| Compound | Symmetry | System | Method | Remark | Result |
|---|---|---|---|---|---|
| monoclinic Zr$_2$SrBaAs$_4$O$_{16}$ | C2/m, no. 12 | shear strain of +1.2% between the [010] and [001] directions | r²SCAN | doubtful | directionally averaged hole effective mass (harmonic mean) 4.138 m_0 |
| InGaCl6 | C2 | - | r²SCAN | - | directionally averaged hole effective mass (harmonic mean) 2.378 m_0 |
| C2N2S2Se | Pnma | +3.6% biaxial strain in the (001) plane, other dimensions held | r2SCAN+D3(BJ) | - | directionally averaged hole effective mass (harmonic mean) 2.668 m_0; energy difference ΔE with respect to the unstrained lattice 3.889 meV per atom; average in-plane stress (σ$_{xx}$ + σ$_{yy}$)/2 (tensile > 0) 0.815 GPa |
| thiourea (CH$_4$N$_2$S) | Pnma, no. 62 | at p = 4 GPa | vdW-DF | doubtful | directionally averaged hole effective mass (harmonic mean) 1.078 m_0 |
| C2Sb2O6S2 | C2/c | at 6 GPa | rVV10 | - | directionally averaged hole effective mass (harmonic mean) 0.760 m_0 |
| tetragonal ZrAg$_4$Te$_4$ | I-42m, no. 121 | - | r²SCAN | - | directionally averaged hole effective mass (harmonic mean) 0.814 m_0 |
| orthorhombic GeSi$_5$ | C222, no. 21 | (001)-plane biaxial strain: +3%, cell clamped out of plane | r²SCAN | - | directionally averaged hole effective mass (harmonic mean) 0.195 m_0; energy difference ΔE with respect to the unstrained lattice 23.61 meV per atom; average in-plane stress (σ$_{xx}$ + σ$_{yy}$)/2 (tensile > 0) 5.825 GPa |
| thortveitite-type scandium disilicate | - | - | GGA-PBEsol | doubtful | directionally averaged hole effective mass (harmonic mean) 3.146 m_0 |
| rhombohedral HgCsN$_3$O$_6$ | R3, no. 146 | (0001)-plane biaxial strain: -4.5% | GGA-PBEsol | doubtful | directionally averaged hole effective mass (harmonic mean) 1.229 m_0 |
| LaSc3O6 | Imm2 | - | AM05 | - | directionally averaged hole effective mass (harmonic mean) 1.099 m_0 |
| monoclinic Sn$_2$H$_2$Cl$_4$ | P2$_1$/c, no. 14 | - | rMS-RPBEl | - | directionally averaged hole effective mass (harmonic mean) 2.368 m_0 |
| CBr3F3Ge | C2/m | at 3 GPa | r2SCAN+rVV10 | doubtful | directionally averaged hole effective mass (harmonic mean) 1.516 m_0 |
| rhombohedral Pb$_2$SBr$_2$ | R-3m, no. 166 | - | r2SCAN+rVV10 | - | directionally averaged hole effective mass (harmonic mean) 0.485 m_0; Hill-averaged shear modulus G$_H$ 11.52 GPa; E$_{Hill}$ 29.68 GPa; elastic stiffness constant C$_{11}$ 49.65 GPa; elastic stiffness constant C$_{12}$ 16.33 GPa |
| tetragonal Li$_2$GeI$_4$ | I4/mmm, no. 139 | - | LDA | - | directionally averaged hole effective mass (harmonic mean) 0.304 m_0 |
| CdB2O4 | I4/m | - | r²SCAN | - | directionally averaged hole effective mass (harmonic mean) 1.502 m_0 |
| orthorhombic RhAuGeS$_4$ | Imma, no. 74 | - | GGA-PBEsol | - | directionally averaged hole effective mass (harmonic mean) 0.556 m_0; median energy of optical transitions 2.843 eV |
| CaZn2O3 | P3m1 | at 6 GPa | LDA | doubtful | directionally averaged hole effective mass (harmonic mean) 1.156 m_0 |
| rhombohedral RhCsS$_2$ | R3m, no. 160 | - | r²SCAN | - | directionally averaged hole effective mass (harmonic mean) 1.237 m_0; Hill-averaged shear modulus G$_H$ 37.16 GPa; E$_{Hill}$ 94.55 GPa; elastic stiffness constant C$_{11}$ 135.1 GPa; elastic stiffness constant C$_{12}$ 48.40 GPa |
| rhombohedral LaLi$_2$KI$_6$ | R3, no. 146 | - | HSE | doubtful | directionally averaged hole effective mass (harmonic mean) 1.134 m_0 |
| orthorhombic ThSeF$_2$ | Pmmn, no. 59 | - | mTASK | - | directionally averaged hole effective mass (harmonic mean) 0.516 m_0 |
| cubic CsPbCl3 | Pm-3m | - | r²SCAN | - | directionally averaged hole effective mass (harmonic mean) 0.215 m_0 |
| monoclinic VMgI$_4$ | P2/m, no. 10 | - | r2SCAN+D3(BJ) | doubtful | directionally averaged hole effective mass (harmonic mean) 2.467 m_0 |
| rhombohedral TlBiF$_6$ | R-3, no. 148 | - | r²SCAN | - | directionally averaged hole effective mass (harmonic mean) 1.323 m_0; Hill-averaged shear modulus G$_H$ 10.48 GPa; E$_{Hill}$ 25.97 GPa; elastic stiffness constant C$_{11}$ 21.83 GPa; elastic stiffness constant C$_{12}$ 5.71 GPa |
| triclinic C$_{16}$H$_{22}$Br$_6$F$_2$As$_2$Sn | P-1, no. 2 | - | rev-vdW-DF2 | doubtful: the cell isn't fully relaxed | directionally averaged hole effective mass (harmonic mean) 3.135 m_0 |
| Ge$_2$S$_3$Se | - | free-standing 2D crystal, same cell size and shape as Sn$_2$S$_3$Se | r2SCAN-L | - | directionally averaged hole effective mass (harmonic mean) 0.376 m_0 |
| monoclinic C$_{10}$H$_9$BrClNO$_2$ | P2$_1$, no. 4 | at p = 2 GPa | rVV10 | doubtful | directionally averaged hole effective mass (harmonic mean) 3.081 m_0 |
| trigonal Zn$_2$BeSe$_2$Te | P3m1, no. 156 | (10-10)-plane biaxial strain: +2.25% | GGA-PBEsol | - | directionally averaged hole effective mass (harmonic mean) 0.277 m_0; energy difference ΔE with respect to the unstrained lattice 7.983 meV per atom; average in-plane stress (σ$_{xx}$ + σ$_{yy}$)/2 (tensile > 0) 2.566 GPa |
| Cs5AuO2Te | P4/mmm | - | MVS | doubtful | directionally averaged hole effective mass (harmonic mean) 1.918 m_0 |
| tetragonal Y$_2$Ba$_2$O$_5$ | P4/mmm, no. 123 | - | GGA-PBEsol | doubtful | directionally averaged hole effective mass (harmonic mean) 1.244 m_0 |
| rhombohedral InF$_3$ (indium fluoride) | R-3c, no. 167 | same cell size and shape as IrF$_3$ | mBJ | doubtful | directionally averaged hole effective mass (harmonic mean) 2.342 m_0 |
| monoclinic SnGe$_3$Se$_3$Te | Pm, no. 6 | (001)-plane biaxial strain: +1.2% | rev-vdW-DF2 | - | directionally averaged hole effective mass (harmonic mean) 0.383 m_0; energy difference ΔE with respect to the unstrained lattice 1.511 meV per atom; average in-plane stress (σ$_{xx}$ + σ$_{yy}$)/2 (tensile > 0) 0.824 GPa |
| monoclinic C$_8$H$_4$N$_2$ | P2$_1$/c, no. 14 | - | LDA | doubtful | directionally averaged hole effective mass (harmonic mean) 2.362 m_0 |